At the HISS+SOC level, trigonal Pb<sub>5</sub>CdS<sub>6</sub>(10-10) [P-3m1] (film thickness 7.1 Å) shows an EA of 4.18 eV.
At the N12-SX level, cubic PtSbAs(001) [P2<sub>1</sub>3] (film thickness 9.3 Å) (remark: doubtful: it includes the strain energy of another functional's geometry) shows a surface energy per unit area of 1.07 J/m².
According to PBEsol+D3(BJ), a Sr-on-In substitution (Sr<sub>In</sub>) (3-fold site) in rhombohedral In<sub>3</sub>Se<sub>4</sub> [R-3m] (1 out of 12) (remark: doubtful) has a density of states N(E) averaged over approximately E<sub>F</sub> ± 0.4 eV of 0.188 states/eV per atom.
According to r2SCAN, a Zr-on-vanadium substitution (Zr<sub>V</sub>) (next to 1 Rh and 13 V) in tetragonal V<sub>7</sub>Rh [I4/mmm] (1 out of 28) has a substitutional energy of 1.54 eV.
At the HISS level, the (110) surface of Ga2SiS [I-42d] (11.7 Å film) shows a computed minimum direct band gap of 1.938 eV.
At the PET-OMAD-S (machine-learned potential) level, a neutral Au-on-Pd antisite (Au<sub>Pd</sub>) in tetragonal Pd<sub>2</sub>Au [I4/mmm] (27-atom cell, Pd-rich growth conditions) shows an E<sub>f</sub> of -0.01 eV.
According to HSE06, K2CaSnO4 [P2/m] has a computed width of the largest electronic gap close to E<sub>F</sub> of 3.701 eV and a computed occupied-unoccupied gap of 3.701 eV.
At the MACE-MPA-0 (machine-learned potential) level, orthorhombic Ni<sub>6</sub>Co<sub>5</sub>Al [Immm] shows a polycrystalline shear modulus in the Voigt-Reuss-Hill approximation of 99.34 GPa, a Hill-averaged Young's modulus of 255.4 GPa, a highest zone-center phonon frequency of the computed cell of 310.8 cm-1, an isotropic Poisson ratio (VRH) of 0.286, a polycrystalline longitudinal sound velocity of 6.280 km s⁻¹ and a speed of sound (shear waves, polycrystal) of 3.440 km s⁻¹.
According to PBEsol, Ba5Ga [P4/mmm] has a density of states N(E) averaged over approximately E<sub>F</sub> ± 0.4 eV of 1.385 states/eV per atom.
According to LDA, a Zr-on-Nb substitution (Zr<sub>Nb</sub>) in hexagonal NbAu<sub>2</sub> [P6/mmm] (1 out of 9) has a density of states N(E) averaged over approximately E<sub>F</sub> ± 0.4 eV of 0.359 states/eV per atom.
According to r2SCAN, a neutral Ac self-interstitial (Ac<sub>i</sub>) in trigonal LiAcSbH [P3m1] (periodic cell with 32 atoms) has a computed width of the largest electronic gap close to E<sub>F</sub> of 0.725 eV and a computed occupied-unoccupied gap of 0.000 eV.
At the r2SCAN+D3(BJ) level, a freestanding sheet of trigonal aluminum selenide (Al<sub>2</sub>Se<sub>3</sub>) [P3m1] (1 ML) (remark: doubtful) shows an ionization potential (IP) of 6.85 eV.
According to HSE03+SOC, orthorhombic nickel bismuthide (NiBi) [Cmcm] has a density of states N(E) averaged over approximately E<sub>F</sub> ± 0.2 eV of 0.488 states/eV per atom and an average electron speed at the Fermi level of 6.066 10⁵ m/s.
According to MS1, a neutral N self-interstitial (N<sub>i</sub>) in orthorhombic Ca<sub>5</sub>TaN<sub>4</sub>F<sub>2</sub> [Amm2] (36-atom supercell, referenced to the pure elements) (remark: doubtful: it includes the strain energy of another functional's geometry) has an E<sub>f</sub> of -2.76 eV.
At the r2SCAN level, Li substituting for Sn in Cd2SnO4 [Pbam] (1 in 4) shows a unit-cell parameter a of 5.574 Å, a b-axis length of 9.820 Å, a c of 3.188 Å, an average distance from the dopant site to its 6 nearest neighbors of 2.148 Å and a volumetric strain based on volume per atom of -1.755 %.
According to HSE06, tetragonal VMnGa(110) [I4mm] (film thickness 12.6 Å) has a density of states N(E) averaged over approximately E<sub>F</sub> ± 0.2 eV of 0.426 states/eV per atom.
According to r2SCAN, a neutral vacant Sn site (Va<sub>Sn</sub>) in cubic UNi<sub>2</sub>Sn [Fm-3m] (32-atom supercell, referenced to the pure elements) (remark: doubtful: the cells may be in different spin or electronic states, so their differences needn't come from the stated change) has an E<sub>f</sub> of 0.03 eV.
At the PBEsol level, InGaB2As4 [P1] (remark: doubtful: it relaxed to a cell whose proportions differ from the given one's by over 8%) shows a bulk modulus K of 89 GPa.
At the AM05 level, a Cd-on-Tl substitution (Cd<sub>Tl</sub>) in monoclinic TlSbP<sub>2</sub>S<sub>6</sub> [P2<sub>1</sub>] (1 out of 4) shows a net magnetic moment of the simulation cell (spin only) of 1 Bohr magnetons and a maximum atom-resolved spin moment of 0.628 Bohr magnetons.
According to HSE06, cubic MnBe<sub>3</sub>Se<sub>4</sub> [P-43m] (remark: not the ground state) has a magnetization M of 0.62 μ_B/atom.
At the PBEsol+DMFT level, orthorhombic ErNiC<sub>2</sub> [Amm2] shows a maximum long-time d-shell magnetic moment in the paramagnetic phase of 0.044 Bohr magnetons and a largest instantaneous d-shell magnetic moment of 1.061 Bohr magnetons.
According to r2SCAN+D3(BJ), tetragonal Al<sub>4</sub>AsSb<sub>3</sub> [I-42m] has a computed E<sub>g</sub> of 1.42 eV.
At the r2SCAN level, monoclinic Sc<sub>2</sub>Co<sub>2</sub>Si(100) [C2/c] (film thickness 12.7 Å) shows an E<sub>vac</sub> − E<sub>F</sub> of 3.68 eV.
According to r2SCAN+rVV10, a neutral vacant Mg site (Va<sub>Mg</sub>) in monoclinic MgZn<sub>2</sub>S<sub>2</sub>Se [Cm] (36-atom supercell, referenced to the pure elements) has an E<sub>f</sub> of 5.87 eV.
According to N12-SX, the (100) surface of MgHg4STe4 [I-4m2] (4.5 Å film) has an ionization potential (IP) of 5.40 eV.
At the r2SCAN level, Lu4S5O3 [Cm] shows a computed E<sub>g</sub> of 2.58 eV.
According to r2SCAN, the (110) surface of TaIrZn2 [F-43m] (8.7 Å film) has a surface energy per unit area of 2.00 J/m².
At the HSEsol level, hexagonal Zr<sub>2</sub>V<sub>3</sub>Pt [P6<sub>3</sub>/mmc] shows a density of states N(E) averaged over approximately E<sub>F</sub> ± 0.4 eV of 0.595 states/eV per atom.
At the r2SCAN+D3(BJ) level, 9R copper(0001) (film thickness 12.4 Å) shows a density of states N(E) averaged over approximately E<sub>F</sub> ± 0.2 eV of 0.305 states/eV per atom.
According to HISS, orthorhombic CdHg<sub>2</sub>S<sub>3</sub>(010) [Imm2] (film thickness 12.4 Å) has an EA of 4.74 eV.
According to HISS, orthorhombic Ag<sub>2</sub>Al<sub>6</sub>AsP<sub>3</sub>Te<sub>4</sub> [Fmm2] has a CBM effective mass of 0.39 m0.
According to PBEsol, tetragonal Cs<sub>2</sub>TcBr<sub>4</sub>I<sub>2</sub>(100) [I4/mmm] (film thickness 7.8 Å) has a density of states N(E) averaged over approximately E<sub>F</sub> ± 0.2 eV of 1.409 states/eV per atom.